Computed values

HF2⁻-mediated Ga–O bond scission in the Ga2O3 model cluster Ga(OH)2(H2O)-OGa(OH)2(H2O) in water, 3 additional explicit H₂O, etchant at 1 mol L⁻¹, path starting with binding of the new group at the metal center | r2SCAN-D4/SMD//B3LYP-D4 (remark: this method missed its lab check; in ωB97M-V/SMD it lies below a neighboring minimum, so is no barrier from that side; includes the metal's uptake of water; the metal may hold too few waters; forms with a further bridge, which can be much lower, were left out) | Gibbs free energy of the first transition state (Ga-F bond formation and H transfer) relative to the separated reactants at 25 °C -5.6 kJ/mol | relative Gibbs energy of TS2 (Ga-F formation and H transfer, 25 °C, separated reactants = 0) -24.4 kJ/mol | ΔG(separated reactants → Ga-O cleavage TS3) at 25 °C -25.4 kJ/mol
Si-C bond breaking by OH⁻ in the water-solvated SiF3-CH3 cluster model of a low-permittivity organosilicate, extra explicit waters: 4, etchant: 1 M, mechanism: associative | PBE0-D3(BJ)/SMD//B3LYP-D4 (remark: this method missed its lab check; in ωB97M-V/SMD it lies below a neighboring minimum, so is no barrier from that side) | Gibbs free energy of the first transition state (Si-O bond formation and H transfer) relative to the separated reactants at 25 °C 35.9 kJ/mol
aqueous-phase hydrolysis of the Ge-Si linkage by water in the GeF3-SiH3 cluster representing SiGe, pure water, 3 explicit water molecules added, via the associative pathway | ωB97M-V/SMD//B3LYP-D4 (remark: this method missed its lab check; no saddle was found, so a constrained structure stands in for it) | ΔG‡(TS1) vs. separated reactants (Ge–O formation, 25 °C) 15.5 kJ/mol
the aqueous oxidation of the Si-Ge bond of Si(OSiH3)(GeH3)2-GeH3 (a cluster model of SiGe under its native oxide) by H2O2, 3 further explicit waters, etchant at 1 mol/L, multistep oxidation | r2SCAN-D4/SMD//B3LYP-D4 (remark: this method missed its lab check; in ωB97M-V/SMD it lies below a neighboring minimum, so is no barrier from that side) | Gibbs free energy of the first transition state (Si-O bond formation and 2 H transfers) relative to the separated reactants at 25 °C 66.6 kJ/mol
acid hydrolysis of the Si–C bond in the low-k organosilicate cluster model SiF3-CH3 by aqueous H3O⁺, extra explicit waters: 2, etchant: 1 M, mechanism: associative | PBE0-D3(BJ)/SMD//B3LYP-D4 (remark: this method missed its lab check; in ωB97M-V/SMD it lies below a neighboring minimum, so is no barrier from that side; probably too high, as the hydronium must stay beside the bond) | ΔG‡(TS1) vs. separated reactants (Si–O formation, 25 °C) 65.3 kJ/mol
splitting of the silicon–chlorine bond of SiH(SiH3)2–Cl (a cluster mimicking silicon etched with a halogen) by solvent water with assistance from HF, extra explicit waters: 3, etchant: 1 M, mechanism: associative | ωB97M-V/C-PCM//B3LYP-D4 (remark: this method missed its lab check; no saddle was found, so a constrained structure stands in for it) | ΔG‡(TS1) vs. separated reactants (Si–O formation, 25 °C) 42.1 kJ/mol
the aqueous oxidation of the Si-Ge bond of SiH(GeH3)(OH)-GeH3 (a cluster model of SiGe) by H2O2, 3 further explicit waters, etchant at 1 mol/L, multistep oxidation | PBE0-D3(BJ)/SMD//B3LYP-D4 (remark: this method missed its lab check; in ωB97M-V/SMD it lies below a neighboring minimum, so is no barrier from that side) | Gibbs free energy of the first transition state (Si-O bond formation and H transfer) relative to the separated reactants at 25 °C 69.4 kJ/mol | G_rel of the 2nd TS (H transfer, 25 °C, reference: reactants at infinite separation) 64.4 kJ/mol
Ga-Sb bond oxidation in an aqueous medium with Br2 as the oxidizing agent (GaSb represented by a GaCl2(H2O)-SbH2 cluster), 1 M etchant, +3 explicit H2O, multi-step oxidation | LC-ωPBE-D3(BJ)/SMD//B3LYP-D4 (remark: this method missed its lab check; no saddle was found, so a constrained structure stands in for it; in ωB97M-V/SMD it lies below a neighboring minimum, so is no barrier from that side; includes the metal's uptake of water; the metal may hold too few waters) | Gibbs energy of the first transition state relative to the separated reactants (Sb-Br forms and Br-Br breaks, 25 °C) -0.1 kJ/mol
oxidative attack of aqueous HO2⁻ on the Ge–Si bond of the GeHF2–SiH3 cluster model of SiGe, 1 M etchant, +3 explicit H2O, multi-step oxidation | r2SCAN-D4/SMD//B3LYP-D4 (remark: this method missed its lab check; no saddle was found, so a constrained structure stands in for it) | ΔG‡(TS1) vs. separated reactants (Ge–O formation, 25 °C) 19.4 kJ/mol
the aqueous cleavage of the Si-O bond of Si(OH)3-OHf(OH)3 (a cluster model of a silicate of Hf) by HF with H3O⁺, 3 further explicit waters, etchant at 1 mol/L, its parts already together, associative path | r2SCAN-D4/SMD//B3LYP-D4 (remark: this method missed its lab check; a structure keeps a stray imaginary mode; includes the metal's uptake of water; the metal may hold too few waters; forms with a further bridge, which can be much lower, were left out) | Gibbs free energy of the first transition state (Si-F bond formation and H transfer) relative to the separated reactants at 25 °C -46.2 kJ/mol
In-N bond oxidation in an aqueous medium with Br2 as the oxidizing agent (InN represented by an In(OH)2(H2O)-NH2 cluster), 1 M etchant, +3 explicit H2O, multi-step oxidation | LC-ωPBE-D3(BJ)/SMD//B3LYP-D4 (remark: this method missed its lab check; no saddle was found, so a constrained structure stands in for it; includes the metal's uptake of water; the metal may hold too few waters) | ΔG‡(TS1) vs. separated reactants (N–Br formation, 25 °C) 69.8 kJ/mol
SiH2(SiH3)-SiH3 + HF + AcOH (aqueous Si–Si cleavage, Si cluster model), 3 more waters included explicitly, 1 mol dm⁻³ etchant with its components already associated, proceeds associatively | PBE0-D3(BJ)/SMD//B3LYP-D4 (remark: this method missed its lab check; in ωB97M-V/SMD it lies below a neighboring minimum, so is no barrier from that side) | Gibbs free energy of the first transition state (Si-F bond formation and 3 H transfers) relative to the separated reactants at 25 °C 79.9 kJ/mol
aqueous Ge-Si scission with F⁻ as the etching species (GeH2(OH)-SiH3 cluster for SiGe), extra explicit waters: 3, etchant: 1 M, mechanism: associative | ωB97M-V/SMD//B3LYP-D4 (remark: this method missed its lab check; no saddle was found, so a constrained structure stands in for it) | ΔG‡(TS1) vs. separated reactants (Ge–F formation, 25 °C) 64.7 kJ/mol | Gibbs free energy change ΔG on going from the separated reactants to the second TS (Ge–Si scission) at 25 °C 134.8 kJ/mol
the aqueous cleavage of the Ge-H bond of Ge(GeH3)2F-H (a cluster model of germanium) by water, 3 further explicit waters, in pure water, associative path | PBE0-D3(BJ)/SMD//B3LYP-D4 (remark: this method missed its lab check; no saddle was found, so a constrained structure stands in for it) | ΔG‡(TS1) vs. separated reactants (Ge–O formation, 25 °C) 25.7 kJ/mol
the aqueous cleavage of the Ge-Si bond of GeH(SiH3)F-SiH3 (a cluster model of SiGe) by water, 3 further explicit waters, in pure water, associative path | LC-ωPBE-D3(BJ)/SMD//B3LYP-D4 (remark: this method missed its lab check; no saddle was found, so a constrained structure stands in for it) | ΔG‡(TS1) vs. separated reactants (Ge–O formation, 25 °C) 25.2 kJ/mol
aqueous cleavage of the Si-O bond of Si(OH)3-OAl(OH)3⁻ (a cluster model of a silicate of Al) by acid hydrolysis with H3O⁺, extra explicit waters: 3, etchant: 1 M, mechanism: associative | ωB97M-V/SMD//B3LYP-D4 (remark: this method missed its lab check; in ωB97M-V/SMD it lies below a neighboring minimum, so is no barrier from that side; includes the metal's uptake of water; the metal may hold too few waters; forms with a further bridge, which can be much lower, were left out) | Gibbs free energy of the first transition state (Si-O bond formation and H transfer) relative to the separated reactants at 25 °C 42.1 kJ/mol | Gibbs free energy change from the isolated reactants to the third transition state (coupled Si-O cleavage and H transfer) at 25 °C 48.7 kJ/mol
aqueous oxidation of the Si-Si bond of SiH(OH)-SiH2 in the ring SiH(OH)(SiH2)3 (a cluster model of amorphous silicon) by peracetic acid, 1 M etchant, +3 explicit H2O, multi-step oxidation | LC-ωPBE-D3(BJ)/SMD//B3LYP-D4 (remark: this method missed its lab check; in ωB97M-V/SMD it lies below a neighboring minimum, so is no barrier from that side) | Gibbs free energy of the first transition state (Si-O bond formation and H transfer) relative to the separated reactants at 25 °C 64.9 kJ/mol
the aqueous oxidation of the Ge-Ge bond of GeH2(OH)-GeH3 (a cluster model of germanium) by H2O2, 3 further explicit waters, etchant at 1 mol/L, multistep oxidation | ωB97M-V/C-PCM//B3LYP-D4 (remark: this method missed its lab check; in ωB97M-V/SMD it lies below a neighboring minimum, so is no barrier from that side) | Gibbs free energy of the first transition state (Ge-O bond formation and 2 H transfers) relative to the separated reactants at 25 °C 99.6 kJ/mol
aqueous oxidation of the Si-H bond of Si(OSiH3)3-H (a cluster model of silicon's native oxide) by H2O2 with HCl, stepwise oxidation mechanism, with 3 additional explicit waters, etchant as a preformed complex at 1 M | PBE0-D3(BJ)/SMD//B3LYP-D4 (remark: this method missed its lab check; in ωB97M-V/SMD it lies below a neighboring minimum, so is no barrier from that side) | Gibbs free energy of the first transition state (Si-O bond formation and H transfer) relative to the separated reactants at 25 °C 82.5 kJ/mol
OH⁻-mediated Si–O bond scission in the SiO2 model cluster SiF3-OSi(OSiH3)3 in water, extra explicit waters: 3, etchant: 1 M, mechanism: associative | ωB97M-V/C-PCM//B3LYP-D4 (remark: this method missed its lab check; no saddle was found, so a constrained structure stands in for it) | Gibbs free energy of the first transition state (Si-O bond formation and H transfer) relative to the separated reactants at 25 °C 41.0 kJ/mol
oxidative attack of aqueous HO2⁻ on the Ge–Si bond of the GeF3–SiH3 cluster model of SiGe, 1 M etchant, +3 explicit H2O, multi-step oxidation | ωB97M-V/SMD//B3LYP-D4 (remark: this method missed its lab check; no saddle was found, so a constrained structure stands in for it; in ωB97M-V/SMD it lies below a neighboring minimum, so is no barrier from that side) | Gibbs energy of the first transition state relative to the separated reactants (Si-O forms and Ge-Si breaks, 25 °C) 6.8 kJ/mol
aqueous Ge–N bond cleavage by H2O2 (O–O bond intact) in the Ge(OH)3-NHGe(OH)3 cluster model of an oxidized germanium nitride surface, extra explicit waters: 3, etchant: 1 M, mechanism: associative | LC-ωPBE-D3(BJ)/SMD//B3LYP-D4 (remark: this method missed its lab check; in ωB97M-V/SMD it lies below a neighboring minimum, so is no barrier from that side) | Gibbs free energy of the first transition state (Ge-O bond formation and H transfer) relative to the separated reactants at 25 °C 50.3 kJ/mol
oxidation of the Si–Si bond in the silicon cluster model Si(OH)3-SiH2OH by HO2⁻ in aqueous solution, 1 M etchant, +3 explicit H2O, multi-step oxidation | PBE0-D3(BJ)/SMD//B3LYP-D4 (remark: this method missed its lab check; no saddle was found, so a constrained structure stands in for it) | ΔG‡(TS1) vs. separated reactants (Si–O formation, 25 °C) 7.3 kJ/mol
aqueous oxidation of the Si-H bond of Si(NH2)3-H (a cluster model of hydrogen-rich nitride or polysilazane) by H2O2, 1 M etchant, +3 explicit H2O, multi-step oxidation | DLPNO-CCSD(T)/CBS//B3LYP-D4 plus ωB97M-V/SMD solvation (remark: this method missed its lab check; the vibrations don't confirm a saddle) | ΔG‡(TS1) vs. separated reactants (Si–O formation, 25 °C) 63.0 kJ/mol